Computed values

With r2SCAN, we obtain for a S(Se) center in AgCuIn2Se4 [I-42m] (1/16 substitution) a substitution energy of -0.1 eV.
With r2SCAN, we obtain for a Pd(Cu) center in chalcopyrite CuAlSe2 (1/16 substitution) a substitution energy of 1.0 eV.
With rVV10, we obtain for a Sb(Sn) center (site 2 of 3) in Sn3PtS3Se5 [P3m1] (1/9 substitution) a substitution energy of 0.7 eV.
With HSE06, we obtain for a Bi(Si) center in Ti2CSi [P6_3/mmc] (1/8 substitution) (remark: doubtful: it includes the strain energy of another functional's geometry) a substitution energy of 1.6 eV.
Calculations on a Co(Pt) center in MgPtIn4 [I4/mcm] (1/4 substitution) with PBEsol (remark: doubtful) yield a substitution energy of 1.8 eV.
With HSE06, we obtain for Ga substituting for Al in TiMo5Al2 [R-3m] (1 in 8) (remark: doubtful: it includes the strain energy of another functional's geometry) a substitution energy of 0.2 eV.
With r2SCAN+rVV10, we obtain for a Si(Co) center in cubic Laves phase NbCo2 (1/16 substitution) a substitution energy of -2.3 eV.
With SevenNet-0 (machine-learned potential), we obtain for In substituting for Ge in W3Mo2Ge2Si8 [C2/m] (1 in 6) a substitution energy of 1.3 eV.
With r2SCAN+rVV10, we obtain for an Al(Sb) center in tetradymite-type Sb2SeTe2 (1/14 substitution) a substitution energy of -1.0 eV.
With BLYP, we obtain for a Sc(Zr) center in MgZrRhIn [F-43m] (1/16 substitution) (remark: doubtful: it includes the strain energy of another functional's geometry) a substitution energy of 0.0 eV.
With PBEsol, we obtain for an Y(Sc) center (next to 12 Al, 1 Hf and 3 Sc) in Sc3HfAl8 [R3m] (1/12 substitution) a substitution energy of -0.1 eV.
Calculations on a Fe(Co) center in Ta9Co2S6 [P-62m] (1/4 substitution) with MACE-MPA-0 (machine-learned potential) yield a substitution energy of 0.2 eV.